{"formula": "Ir adatom on the Si-terminated IrSi(011) surface (MnP structure)", "case": "unreconstructed surface, lowest-energy termination", "xc": "RPBE + transition-state theory with r2SCAN vibrations", "remark": "the same calculation in r2SCAN missed its lab check on pure metals' adatoms; the perfect crystal would probably distort at 0 K; a lower path may exist; the crystal distorts easily, so it may depend on the cell; may not be converged with the cell's size", "log10 of the surface-layer thickness–diffusivity product for mass transport (δD, cm^3 s^-1), 100 °C, along [100], at exact stoichiometry": -44.1, "log10 of the surface-layer thickness–diffusivity product for mass transport (δD, cm^3 s^-1), 300 °C, along [100], at exact stoichiometry": -31.9, "log10 of the surface-layer thickness–diffusivity product for mass transport (δD, cm^3 s^-1), 400 °C, along [100], at exact stoichiometry": -28.5}